DFT results

Task: estimate the RPBE result for the coincidence interface of Cu(111) with N-terminated WC-type TaN(0001) (4:3 heterointerface supercell, azimuthal angle 30°, misfit strain of -0.6% and -0.6% accommodated in TaN) (remark: the same calculation in r2SCAN missed its lab check; an idealized interface; the parted face is only metastable).
Answer: work of adhesion 1.20 J/m2

Task: estimate the DFT (PBEsol) result for the Si-terminated fluorite CoSi2(111) / CsCl-type RhAl(110) junction (listed from the bottom up, strained by up to 2%, each crystal's close-packed rows turned from the last one's by 9°) (remark: the same calculation in r2SCAN missed its lab check; an idealized interface).
Answer: W_ad (RhAl on CoSi₂) 2.76 J/m2

Task: estimate the r2SCAN meta-GGA result for the bcc W(110) / D513 Ni2Al3(11-20) junction (stacking from bottom to top, 9:2 coincidence cell, strain ≤ 1.6%, close-packed rows rotated by 12° from one crystal to the next) (remark: this method missed its lab check; an idealized interface).
Answer: W_a for Ni₂Al₃ over W 3.95 J/m2

Q: What does r2SCAN meta-GGA give for the bcc Mo(110) / D022 Al3Nb(112) junction (listed bottom to top, 12:3 surface-cell match, strain ≤ 0.7%, close-packed rows parallel) (remark: this method missed its lab check; an idealized interface)?
A: The W_a for Al₃Nb over Mo is 4.16 J/m2.

Task: estimate the RPBE result for the coincidence interface of Si-terminated CoSi2(111) with Ti(0001) (matched at 7:12 surface cells, rotated by 10.9°, Ti strained by -2.2% and -2.2%) (remark: the same calculation in r2SCAN missed its lab check; an idealized interface; the partner has distorted; the interface was relaxed in a higher electronic state; its electronic or magnetic state is unsure).
Answer: work of adhesion 3.50 J/m2

Q: What does RPBE give for the coincidence interface of B20 CoSi(001) with Ti-terminated TiN(111) (6:15 heterointerface supercell, azimuthal angle 0°, misfit strain of 1.5% and -2.4% accommodated in TiN) (remark: the same calculation in r2SCAN missed its lab check; an idealized interface; the interface was relaxed in a higher electronic state; its electronic or magnetic state is unsure)?
A: The work of adhesion is 3.46 J/m2.

Q: What does DFT (PBEsol) give for the coincidence interface of tetragonal MoSi2(110) with Ru(0001) (CSL-type match of 7:19 surface cells, in-plane rotation 4.2°, Ru strain 1.6% and 1.3%) (remark: the same calculation in r2SCAN missed its lab check; an idealized interface)?
A: The work of adhesion is 4.57 J/m2.

Task: estimate the r2SCAN meta-GGA result for the fcc Al(111) / Si-terminated fluorite CoSi2(111) junction (stacking from bottom to top, 7:4 coincidence cell, strain ≤ 0.3%, close-packed rows rotated by 19° from one crystal to the next) (remark: this method missed its lab check; an idealized interface).
Answer: W_a for CoSi₂ over Al 1.94 J/m2

Q: What does r2SCAN meta-GGA give for the Rh/TiN/Rh via interface, fcc Rh(111) on both sides, with 3 atomic planes of N-terminated rock-salt TiN(111) (stack listed bottom to top, 9:7:9 surface unit cells, maximum strain 1.2%, twist between close-packed rows of successive crystals 19° then 19°, leads aligned) (remark: this method missed its lab check; an idealized interface; it has moments that may be an artifact)?
A: The work of adhesion W_ad of the interface between TiN and the top Rh layer is 2.79 J/m2.

Task: estimate the vdW-DF-cx result for the hcp Ru(0001) / one sheet of graphene / hcp Ru(0001) junction (from the bottom layer upward, supercells of 13:16:13 surface cells, maximum applied strain 0.5%, layer-to-layer rotations of 14° then 14° in the close-packed rows, zigzag rows for the sheet) (remark: the same calculation in r2SCAN missed its lab check; an idealized interface; a layer is distorted or partly rebuilt).
Answer: work of adhesion (between the graphene and the upper Ru) 1.44 J/m²

Task: estimate the r2SCAN meta-GGA result for hcp Ru(0001) / N-terminated rocksalt TiN(111) (15 atomic planes) / hcp Ru(0001) (bottom layer first, near-coincidence cell with 9, 7 and 9 surface unit cells, strain no more than 1.6%, twist angles between neighbouring crystals' close-packed directions θ_1 = 19°, θ_2 = 19°) (remark: this method missed its lab check; an idealized interface).
Answer: work of adhesion W_ad of the interface between TiN and the top Ru layer 2.58 J/m2

Q: What does DFT (PBEsol) give for the (111)/(010) interphase boundary between fcc aluminum and MnP-structure NiSi (stacking from bottom to top, 4:1 coincidence cell, strain ≤ 2.2%, close-packed rows rotated by 14° from one crystal to the next) (remark: the same calculation in r2SCAN missed its lab check; an idealized interface)?
A: The W_a for NiSi over Al is 2.75 J/m2.

Q: What does RPBE give for the fcc Cu(111) / fcc Rh(111) interface (listed from the bottom up, coherent, strained by up to 3.1%, close-packed rows parallel) (remark: the same calculation in r2SCAN missed its lab check; an idealized interface)?
A: The work of adhesion between lower Cu and upper Rh is 2.81 J/m2.

Task: estimate the r2SCAN meta-GGA result for the bcc Mo(110) / 2 atomic planes of hcp Ru(0001) / bcc Mo(110) junction (listed from the bottom up, matched at 14:15:14 surface cells, strained by up to 1.8%, each crystal's close-packed rows turned from the last one's by 11° then 11°) (remark: this method missed its lab check; an idealized interface; a layer is distorted or partly rebuilt).
Answer: adhesion energy between the ruthenium layer and the upper molybdenum 5.41 J/m2

Q: What does r2SCAN meta-GGA give for the Rh/TaN/Rh via interface, fcc Rh(111) on both sides, with 3 atomic planes of Ta-terminated rock-salt TaN(111) (written from the bottom layer up, lattice-matched with 4:3:4 surface cells, strains up to 0.1%, close-packed rows misoriented by 30° at the lower interface and 30° at the upper, upper lead a twin of the lower) (remark: this method missed its lab check; an idealized interface; it has moments that may be an artifact)?
A: The work of adhesion W_ad of the interface between TaN and the top Rh layer is 6.00 J/m2.

Q: What does RPBE give for the fcc Cu(111) / bcc W(110) junction (stacking from bottom to top, 9:7 coincidence cell, strain ≤ 1.3%, close-packed rows rotated by 7° from one crystal to the next) (remark: the same calculation in r2SCAN missed its lab check; an idealized interface)?
A: The work of adhesion between lower Cu and upper W is 3.10 J/m2.

Task: estimate the RPBE result for the CsCl-type NiAl(110) / Al-terminated θ-CuAl2(110) junction (listed from the bottom up, matched at 7:4 surface cells, strained by up to 2.6%, close-packed rows parallel) (remark: the same calculation in r2SCAN missed its lab check; an idealized interface; a lower structure may exist).
Answer: W_ad (CuAl₂ on NiAl) 1.85 J/m2

Task: estimate the RPBE result for the fcc Cu(111) / Y-terminated C15 Al2Y(111) junction (stacking from bottom to top, 19:4 coincidence cell, strain ≤ 0.4%, close-packed rows rotated by 23° from one crystal to the next) (remark: the same calculation in r2SCAN missed its lab check; an idealized interface).
Answer: W_a for Al₂Y over Cu 2.08 J/m2

Q: What does r2SCAN meta-GGA give for the bcc W(110) / 1 atomic plane of rock-salt TiN(001) / bcc W(110) junction (bottom layer first, near-coincidence cell with 15, 12 and 15 surface unit cells, strain no more than 2.2%, twist angles between neighbouring crystals' close-packed directions θ_1 = 8°, θ_2 = 8°) (remark: this method missed its lab check; an idealized interface; a layer is distorted or partly rebuilt; it has moments that may be an artifact; a lower structure may exist)?
A: The work of adhesion W_ad of the interface between TiN and the top W layer is 4.21 J/m2.

Task: estimate the DFT (PBEsol) result for the C11b WSi2(110) / 7 atomic planes of Ti-terminated rock-salt TiN(111) / C11b WSi2(110) junction (listed from the bottom up, matched at 3:7:3 surface cells, strained by up to 1%, each crystal's close-packed rows turned from the last one's by 19° then 19°) (remark: the same calculation in r2SCAN missed its lab check; an idealized interface).
Answer: work of adhesion between the TiN and the upper WSi₂ 4.73 J/m2

Q: What does r2SCAN meta-GGA give for the CsCl-type NiAl(110) / 4 atomic planes of bcc W(110) / CsCl-type NiAl(110) junction (bottom layer first, near-coincidence cell with 4, 6 and 4 surface unit cells, strain no more than 2.9%, twist angles between neighbouring crystals' close-packed directions θ_1 = 16°, θ_2 = 16°) (remark: this method missed its lab check; an idealized interface)?
A: The W_adh between W and the upper NiAl slab is 4.06 J/m2.

Q: What does vdW-DF-cx give for the fcc Cu(111) / one sheet of 2H-TaS2 / fcc Cu(111) junction (listed from the bottom up, matched at 12:7:12 surface cells, strained by up to 0.4%, each crystal's close-packed rows turned from the last one's by 11° then 11°, the two leads aligned, taking the sheet's zigzag rows) (remark: the same calculation in r2SCAN missed its lab check; an idealized interface)?
A: The work of adhesion (between the 2H-TaS2 and the upper Cu) is 1.44 J/m².

Q: What does DFT (PBEsol) give for the fcc Cu(111) / AlAu2-terminated P21/m AuAl(101) junction (stacking from bottom to top, 11:2 coincidence cell, strain ≤ 2.1%, close-packed rows rotated by 7° from one crystal to the next) (remark: the same calculation in r2SCAN missed its lab check; an idealized interface)?
A: The W_a for AuAl over Cu is 2.49 J/m2.

Q: What does DFT (PBEsol) give for the bcc Mo(110) / Al3-terminated C15 Al2Ca(111) junction (listed bottom to top, 12:3 surface-cell match, strain ≤ 2.6%, close-packed rows parallel) (remark: the same calculation in r2SCAN missed its lab check; an idealized interface)?
A: The W_a for Al₂Ca over Mo is 3.82 J/m2.